Calculated properties

Crystal & Theory & Remark & Dissociation energy at 0 K [eV] \\
\hline
gas-phase dissociation GaH3(OMe2)⁻ (in loosely held pieces) → GaH2(OMe2)⁻ (as loosely held pieces) + H & ωB97M-V//ωB97X-D3(BJ) & not checked against measurements; the ion is at best metastable; a dipole-bound anion wouldn't show in this basis & 2.44 \\